According to LAK on r2SCAN geometries, a Ga atom (neighbours O at 1.87, 1.88, 1.93, 1.94 and 2.11 Å; nearest metal Ga at 2.85 Å; 3.89 Å from the defect) at an O vacancy holding one H (charge 0; as H on metal; the missing O was bonded to 3 Ga; nearest metals Ga at 1.6 Å, Ga at 1.8 Å, Ga at 2.3 Å, Ga at 3.3 Å and Ga at 3.7 Å) in Ga$_2$O$_3$ (amorphous) (remark: not checked against measurements; a learned potential made the glass; the isotropic part lacks core polarization; this form is never the stable one in HSE06) has an isotropic ⁶⁹Ga hyperfine coupling of 50.3 MHz, a principal ⁶⁹Ga hyperfine value (smallest in size) of 48.4 MHz, a principal ⁶⁹Ga hyperfine value (middle in size) of 48.7 MHz and a principal ⁶⁹Ga hyperfine value (largest in size) of 53.9 MHz.

At the LAK on r2SCAN geometries level, a Ga atom (neighbours O at 1.80, 1.83, 1.88 and 1.93 Å; nearest metal Zn at 2.85 Å; 6.35 Å from the defect) at an O vacancy holding one H (charge 0; as H on metal; the missing O was bonded to 1 Ga and 3 Zn; nearest metals Ga at 1.7 Å, Zn at 2.0 Å, Zn at 2.8 Å, Zn at 3.1 Å and Ga at 3.5 Å) in a-Ga-Zn-O (cation ratio Ga:Zn = 1:2) (remark: not checked against measurements; a learned potential made the glass; the structure isn't a minimum in HSE06; it may ionize in a larger cell; the isotropic part lacks core polarization; this form is never the stable one in HSE06) shows an isotropic ⁶⁹Ga hyperfine coupling of 59.0 MHz, a principal ⁶⁹Ga hyperfine value (smallest in size) of 57.6 MHz, a principal ⁶⁹Ga hyperfine value (middle in size) of 59.1 MHz and a principal ⁶⁹Ga hyperfine value (largest in size) of 60.5 MHz.

At the LAK on r2SCAN geometries level, the metal with the most spin at an O vacancy holding one H (charge 0; with one electron trapped on metals) in InGaZnO$_4$ quenched into the amorphous state at 270 K ps⁻¹ (remark: not checked against measurements; a learned potential made the glass; the isotropic part lacks core polarization; such forms are almost never the stable ones; most sites may ionize in a larger cell) shows an isotropic ⁶⁹Ga hyperfine coupling (mean over 5 sites where that is Ga) of 2021 MHz, an isotropic ⁶⁹Ga hyperfine coupling (lowest of 5 sites where that is Ga) of 1145 MHz, an isotropic ⁶⁹Ga hyperfine coupling (highest of 5 sites where that is Ga) of 4352 MHz and a scatter (1σ) of the isotropic ⁶⁹Ga hyperfine coupling (over 5 sites where that is Ga) of 1321 MHz.

At the HSE06 on r2SCAN geometries level, a Ga atom (neighbours O at 1.86, 1.87 and 1.89 Å; nearest metal Zn at 2.90 Å; 1.8 Å from the defect) with the most spin in its sphere at an O vacancy holding one H (charge 0; as H on metal; the missing O was bonded to 1 Ga and 2 Zn; nearest metals Zn at 1.7 Å, Ga at 1.8 Å, Zn at 2.1 Å, Zn at 3.1 Å and Zn at 3.2 Å) in non-crystalline In–Ga–Zn oxide with [In]:[Ga]:[Zn] = 1:1:4 (remark: not checked against measurements; a learned potential made the glass; it may ionize in a larger cell; this method's Ga and In couplings were 30 to 70% too small in two measured radicals; the isotropic part lacks core polarization; this form is never the stable one in HSE06) shows an isotropic ⁶⁹Ga hyperfine coupling of 2829 MHz, a principal ⁶⁹Ga hyperfine value (smallest in size) of 2752 MHz, a principal ⁶⁹Ga hyperfine value (middle in size) of 2755 MHz and a principal ⁶⁹Ga hyperfine value (largest in size) of 2979 MHz.

At the HSE06 on r2SCAN geometries level, a Ga atom (neighbours O at 1.83, 1.86 and 2.02 Å; H at 1.95 Å; nearest metal Ga at 2.59 Å; 1.85 Å from the defect) with the most spin in its sphere at an O vacancy holding one H (charge 0; as H on metal; the missing O was bonded to 3 Ga; nearest metals Ga at 1.8 Å, Ga at 1.9 Å, Ga at 2.5 Å, Ga at 3.0 Å and Zn at 3.0 Å) in a-Ga-Zn-O (cation ratio Ga:Zn = 5:1) (remark: not checked against measurements; a learned potential made the glass; this method's Ga and In couplings were 30 to 70% too small in two measured radicals; the isotropic part lacks core polarization; this form is never the stable one in HSE06) shows an isotropic ⁶⁹Ga hyperfine coupling of 1569 MHz, a principal ⁶⁹Ga hyperfine value (smallest in size) of 1496 MHz, a principal ⁶⁹Ga hyperfine value (middle in size) of 1504 MHz and a principal ⁶⁹Ga hyperfine value (largest in size) of 1707 MHz.